When the reaction GeH4(g) + Cl* → H* + GeH3Cl(g) (exchange with a surface group; the two bonds swap partners) at a surface Si atom that is rebonded to a step on chlorine-covered silicon (001)-2×1 surface containing rebonded SB steps (lateral cell area of 4.73 nm²) is calculated with ωB97M-V//r²SCAN+rVV10 with a CCSD(T) cluster correction (remark: not checked against measurements), the precursor-state adsorption energy before reaction (negative = bound) is -0.33 eV, the net reaction energy including product desorption, from separated reactants to separated products is 0.23 eV, the energy of reaction from isolated reactants to adsorbed products, before any product desorbs is -0.05 eV and the desorption energy of the volatile product is 0.27 eV.

When an O atom (neighbours Ga at 1.92 Å (which has 6 O), Zn at 1.95 Å (4 O), In at 2.04 Å (6 O); 3.36 Å from the defect) at an O vacancy holding two H (charge 0; as two H on metals; the missing O was bonded to 3 In and 1 Zn; nearest metals In at 2.1 Å, In at 2.1 Å, In at 2.1 Å, In at 3.3 Å and In at 3.8 Å) in amorphous phase of In-Ga-Zn-O with 4:1:1 cation stoichiometry is calculated with r2SCAN (remark: not checked against measurements; a learned potential made the glass; includes a lasting rearrangement of the glass; with the core hole its sign may differ), the O 1s XPS binding energy shift (initial-state approximation) referenced to the mean of all O sites in the defect-free film is -0.30 eV and the initial-state oxygen 1s core-electron binding energy minus that of the same atom without the defect is -0.58 eV.

When an added Ir atom in a-SiO2 (defect charge +1, EF at mid-gap, mean over cells (lowest-energy site in each)) is calculated with r2SCAN (remark: not checked against measurements; a learned potential made the glass), the solution energy with respect to elemental bulk Ir is 5.58 eV and the solution energy relative to a free iridium atom is -1.52 eV.

We ran ωB97M-V/SMD//B3LYP-D4 on B–O bond scission by HCl(aq) in the B(OH)2-OSi(OH)3 cluster model of borosilicate glass (associative reaction path, 1 M etchant as a preformed complex, 3 added explicit waters) (remark: this method missed its lab check) and found that its Gibbs free energy of the reactant complex relative to the separated reactants at 25 °C is 7.7 kJ/mol, its free energy of the B–Cl bond-forming transition state TS1 relative to the isolated reactants at 25 °C is 73.9 kJ/mol, its ΔG for forming the first intermediate, an adduct, from the separate reactants at 25 °C is 63.7 kJ/mol, its G_rel of intermediate 2 (adduct, 25 °C, reference: reactants at infinite separation) is 79.3 kJ/mol, its Gibbs free energy of TS3 (B-O bond cleavage) relative to the separated reactants at 25 °C is 91.3 kJ/mol and its ΔG(separated reactants → product complex) at 25 °C is 69.4 kJ/mol.

When Ru(tmm)(CO)3 adsorbed on Ru(10-15) (tmm: trimethylenemethane) is calculated with rev-vdW-DF2, the shortest Ru_ads–Ru_surf distance is 2.71 Å, the shortest interfacial C–Ru bond, adsorbate C to surface Ru is 2.00 Å, the shortest interfacial O–Ru bond, adsorbate O to surface Ru is 2.24 Å, the longest ruthenium-carbon bond length in the adsorbate is 2.23 Å, the maximum C-C bond length within the adsorbate is 1.49 Å and the longest carbon-oxygen bond length in the adsorbate is 1.27 Å.

When W(NtBu)2(NMe2)2 adsorbed on bare Co(0001) (adsorbed as the whole molecule, 0.68 per square nanometre) is calculated with vdW-DF2, the closest bonding distance of adsorbate N to surface Co is 2.19 Å.

We ran binary-encounter-Bethe (BEB) theory on Hartree-Fock orbitals with an ωB97M-V threshold on gaseous MgCp2 (name: bis(cyclopentadienyl)magnesium) (remark: not checked against measurements) and found that its total electron-impact ionization cross section at 70 eV is 24.2 Å², its total electron-impact ionization cross section at 100 eV is 23.3 Å², its total electron-impact ionization cross section at 200 eV is 18.2 Å², its total electron-impact ionization cross section at 500 eV is 10.5 Å² and its total electron-impact ionization cross section at 1000 eV is 6.36 Å².

We ran B2GP-PLYP-D3(BJ)//ωB97X-D3(BJ) on the gas-phase ion-pair dissociation e⁻ + CHBr → CH⁺ + Br⁻ + e⁻ (remark: not checked against measurements; a ground state's spin is unsure) and found that its reaction threshold energy from thermochemistry at 0 K is 10.79 eV.

When an O atom (bonded to 1 In, 1 Ga and 2 Zn; 3.45 Å from the defect) at an O vacancy (charge 0; the missing O was bonded to 1 In, 1 Ga and 2 Zn; nearest metals Zn at 1.5 Å, Ga at 2.0 Å, Zn at 2.3 Å, In at 2.9 Å and Ga at 3.3 Å) in am-InGaZnO4 is calculated with HSE06 on r²SCAN geometries (remark: such values missed their lab check; a learned potential made the glass), the NQCC C_Q for ¹⁷O is -1.42 MHz.

When the reaction Mo(CO)3(cht·H)* + H2 → Mo(CO)2(cht·H)(H2)* + CO on amorphous SiO2 with 4.1 OH per nm², carrying the product of O-H* + Mo(cht)(CO)3 → O-Mo(CO)3(cht·H)* (1.45 nm² cell, gas at 10 Pa) is calculated with transition-state theory on r²SCAN+rVV10 (remark: not checked against measurements; from a constrained structure, not a true saddle; one patch of a glass that a learned potential made; the slab has a lower form; with estimated vibrations), the lg(A/s⁻¹) for the forward reaction of the adsorbed reactant, T = 250 °C is 10.5 and the log k (base 10, k in s⁻¹) for the surface reaction from the adsorbed state at 250 °C is -1.9.

We ran r²SCAN ΔSCF on r²SCAN+rVV10 geometries on a surface In atom (bonded to 2 P, and to 2 O of the adsorbate; 0.2 Å below the adsorbate-free surface's top heavy atom) beside reacted O3 (split into 3 × O (on In and P)) on bare InP (110) substrate (surface coverage 0.68 nm⁻²) (remark: its lab check passed, but had no case like this; other products may be lower) and found that its indium 3d5/2 core-electron binding energy shift (ΔCEBE) from the same level in the substrate is 0.40 eV, its initial-state component of the In 3d5/2 binding energy shift with respect to the substrate line is -0.04 eV and its screening component of the substrate-referenced indium 3d5/2 binding-energy shift is 0.44 eV.

We ran r2SCAN on the Ta_i defect in B-Nb2O5 in C2/c (remark: the guest may have taken a host atom's site) and found that its dNN(Ta–O) at q = +5 is 1.93 Å, its dNN(Ta–O) at q = +3 is 1.83 Å and its dNN(Ta–O) at q = +1 is 1.84 Å.

We ran ωB97M-V with measured sublimation enthalpies and rev-vdW-DF2's formation energy of the solid on the reaction 3 Mo(PF3)6(g) + SiCl4(g) + 2 H2(g) → Mo3Si(s) + 18 PF3(g) + 4 HCl(g) (remark: this method missed its lab check) and found that its ΔH_298K for the reaction is 8.48 eV.

When Hf0.5Zr0.5O2 (polar orthorhombic, Pca2_1) co-doped with Al on 6.25% and Y on 6.25% of cation sites, with charge-compensating vacancies on 3.12% of the O sublattice (mechanically free, single Hf14Zr14Al2Y2O62 SQS, monodomain, long axis as 1, polarization as 3, sign of P taken from the fluorite reference) is calculated with HSE06 (remark: not checked against measurements), the piezoelectric tensor component e33 is -1.56 C m⁻², the piezoelectric tensor component e31 is -0.13 C m⁻², the piezoelectric tensor component e32 is -1.77 C m⁻², the piezoelectric tensor component e15 is -0.19 C m⁻² and the piezoelectric tensor component e24 is 1.27 C m⁻².

When an O atom (bonded to 3 Ga and 1 Zn; to 2 Ga and 2 Zn without the defect; 2.46 Å from the defect) at interstitial H (charge -1; as H on metal; nearest metals Ga at 1.6 Å, Ga at 2.4 Å, Ga at 2.9 Å, Ga at 3.0 Å and Zn at 3.1 Å) in amorphous Ga-Zn oxide (Ga:Zn = 5:1) is calculated with LAK on r²SCAN geometries (remark: such values missed their lab check; a learned potential made the glass; usually not the lowest form at this charge), the NQCC C_Q for ¹⁷O is -4.04 MHz.

When the S_Si defect in 4H-CSi (4H polytype, charge -2, on the Si site with 4 C at 1.88 to 1.89 Å, atom: C with 3 Si at 1.84 to 1.91 Å and 1 S at 1.86 Å, 1.9 Å from the defect) is calculated with r2SCAN, the ground-state partial charge on carbon from Bader analysis is -2.13 e and the change in C Bader charge relative to the perfect crystal is 0.60 e.

We ran r²SCAN+rVV10 on the etch reaction ZnF2(s) + 2 HNMe2(g) → Zn(NMe2)2(g) + 2 HF(g) of ZnF2(s) in P42/mnm and found that its overall reaction energy per atom removed is 4.09 eV.

When the aqueous binding of C7H3NO4²⁻ to [Cu(H2O)6]²⁺ yielding [Cu(C7H3NO4)(H2O)2] + 4 H2O (ligand, in any protonation state: dipicolinate) is calculated with ωB97M-V/SMD//B3LYP-D4 with no outer waters (remark: this method missed its lab check; the method's mean absolute error on like measurements is 8.1 log units), the log₁₀ K_bind (25 °C) is 24.9 and the ΔrG° at 25 °C is -142.2 kJ/mol.

When substitutional N on the O site in amorphous In-Ga-O (In:Ga = 1:1) (site-averaged, EF at the CBM, relative to ½N2 and ½O2) is calculated with HSE06 (relaxed in HSE06) (remark: a learned potential made the glass; not checked against measurements, and a related check on crystals missed), the E_form, charge state +1 is 5.33 eV, the E_form, charge state 0 is 4.68 eV and the E_form, charge state -1 is 3.79 eV.

We ran rev-vdW-DF2 on the reaction CCC* → C2* + C* on Rh(111) (remark: not checked against measurements) and found that its energy of reaction with all species adsorbed separately is -0.23 eV.

We ran HSE06 on near-interfacial V_O in an amorphous Al2O3/InGa3Zn2O8 bilayer, both layers amorphous (site with 1 Al, 1 Ga and 1 Zn neighbors in amorphous InGa3Zn2O8, 0.3 Å away from interface 1) (remark: one site in one model) and found that its net magnetic moment (spin only) in charge state +2 is 0.00 μB and its shortest Ga-Al internuclear distance across the vacancy with the defect in charge state +2 is 3.52 Å.

When wurtzite AlN doped with 16.7% In on the cation sites ((0001) epitaxial film, -3% biaxial strain, alloy modeled by one Al40In8N48 SQS) is calculated with r²SCAN+rVV10 (remark: not checked against measurements), the clamped static relative permittivity perpendicular to the c axis is 7.95 and the ε33^S (static) is 9.27.

When the reaction Co(iPr-amd)2(g) + 2/3 Si3H8(g) → CoSi2(s) + 2 CH3CCH(g) + 4 CH3CN(g) + C2H4(g) + 23/3 H2(g) (iPr-amd: N,N'-diisopropylacetamidinate) is calculated with ωB97M-V with measured sublimation enthalpies and rev-vdW-DF2's formation energy of the solid (remark: this method missed its lab check), the ΔH_298K for the reaction is 7.28 eV.

We ran transition-state theory with Eckart tunneling on PBE0-D3(BJ)//ωB97X-D3(BJ) on gas-phase ligand exchange between BCl3 and AlH(CH3)2 to form BHCl2 and Al(CH3)2Cl (remark: not checked against measurements; in ωB97M-V at 300 °C it's limited by collisions, so only an upper bound; overstated, as the saddle lies below the reactants) and found that its log10(k∞/cm³ molecule⁻¹ s⁻¹) at 100 °C is -9.5, its log10(k∞/cm³ molecule⁻¹ s⁻¹) at 200 °C is -9.4, its log10(k∞/cm³ molecule⁻¹ s⁻¹) at 300 °C is -9.4 and its log10(k∞/cm³ molecule⁻¹ s⁻¹) at 400 °C is -9.3.